Calculated properties

DFT-r2SCAN run on Al₃Ni₂CoZr₂Hf [Amm2], (001) plane strained biaxially by +2%, remaining dimensions unchanged finished: near-Fermi-level density of states (DOS, window half-width ≈ 0.2 eV) = 0.650 states/eV per atom, E(ε) − E(0) = 12.80 meV/atom, avg. in-plane stress (+ = tension) = 6.236 GPa
MS2 run on Cs₂SiH₆ [Fm3̄m], uniaxially strained by +2% along [001] finished: cell volume per atom = 17.0 Å3/atom